DFT results

| Crystal | Symmetry | System | Theory | Remark | Change in energy per interstitial (if begun instead on the site that a learned potential chose) [eV] |
|---|---|---|---|---|---|
| NiAl (nickel monoaluminide) | Pm-3m | C atoms randomly occupying interstitial sites, 6.1 per 100 lattice sites, begun on the site that a DFT search chose | DFT (PBEsol) | the interstitials may not be on their most stable site; many interstitials left their starting site; a cell changed shape, which a film might not allow; not fully relaxed | 0.02 |